formula  symmetry  method  remark  nFET on-current Ion [μA/μm]
Dy2GeCl2  R-3m  DEVSIM, from AMSET on HSE06's bands  with a gap too narrow to bar tunnelling  552
CsNdHgSe3  Cmcm  DEVSIM, from AMSET on HSE06's bands  -  414
Tl2Hg3S4  C2/c  DEVSIM, from AMSET on HSE06's bands  -  370
UO2F2  R-3m  DEVSIM, from AMSET on HSE06's bands  -  21.1